SrCN₃H₃ in #176 was studied in PBE, where its average volume per atom equals 11.7 Å³ per atom.
CsTmO₂ in #166 was studied in r²SCAN, where its average volume per atom equals 17.8 Å³ per atom.